Ti2Au [I4/mmm]
functional: DFT (PBEsol)
remark: without LO-TO splitting
top optical phonon: 308 cm⁻¹

K2InLiTeSe [I212121]
functional: r2SCAN+D4
mean electron mass: 0.33 electron masses

W$_2$VTi [#216]
functional: HSE06 hybrid DFT
density of states within about 0.2 eV of the Fermi level: 1.022 states/eV per atom
mean Fermi velocity: 5.581 10⁵ m/s

Ga$_2$AuLa [#166], biaxial ε$_∥$ = -1.5%, (0001) plane
functional: r2SCAN meta-GGA
strain normal to the (0001) plane: 1.657 %

Al$_2$CuNi [#119]
functional: r2SCAN meta-GGA
volume: 12.4 Å³ per atom

monoclinic ReMo₂S₃Se₂Te [Cm]
functional: r2SCAN+D3(BJ)
remark: doubtful: the cell and its end members may not have kept one structure
energy of mixing from Mo3S3Se2Te and Re3S3Se2Te in the Cm structure: 30.73 meV/atom

Ba3NiO4 [R-3c]
functional: r2SCAN meta-GGA
remark: without LO-TO splitting
top optical phonon: 609 cm⁻¹

OsNbSb [#216]
functional: DFT (PBEsol)
shear modulus (Hill average): 76.08 GPa
Young's modulus (Hill average): 202.6 GPa
elastic constant C11: 299.4 GPa
elastic constant C12: 151.3 GPa
elastic constant C44: 77.49 GPa

Zn2SnSe3S [Cm]
functional: DFT (PBEsol)
volume: 24.2 Å³ per atom

La$_2$ZnBaO$_5$ [#71]
functional: MACE-MPA-0 (machine-learned potential)
energy of formation: -2.92 eV per atom

Sn$_2$Cu [#12], lattice fixed to that of AgSn$_2$
functional: r2SCAN meta-GGA
density of states within about 0.2 eV of the Fermi level: 0.399 states/eV per atom

In$_2$Zn$_3$O$_6$ [#160], +3% biaxial (0001) strain at constant perpendicular cell length
functional: r2SCAN meta-GGA
lowest optical phonon at the zone centre (negative if imaginary): 56.97 cm⁻¹

InCuAg$_2$ [#47]
functional: HISS
theoretical band gap: 0.00 eV

PtMn$_2$Mo [#123]
functional: WC
net moment: 0.46 μB per atom

BaGeAs$_2$O$_8$ [#12]
functional: r2SCAN meta-GGA
volume: 14.0 Å³ per atom

zinc-blende CdSe [F-43m], +3% uniaxial strain along [110]
functional: HSE06 hybrid DFT
density: 5.437 g/cm³
mean distance to the nearest neighbour: 2.662 Å
shortest distance from Cd to its first shell of neighbours: 2.662 Å
longest distance from Cd to its first shell of neighbours: 2.676 Å
mean transverse strain: -1.055 %
experimental value: unstrained CdSe (zincblende, F-43m): density 5.74 g/cm³ (300 K)